Formula	Symmetry	Theory	E_form [eV per atom]
Pb4ZnS2Te3	R3m, #160	LDA	-0.24
GaBrI2	P-1, #2	rVV10	-0.90
Ba3CaN2O	P4/mmm, #123	r²SCAN	-1.05
ordered Hg0.5Zn0.5O	R3m, #160	PBEsol	-0.79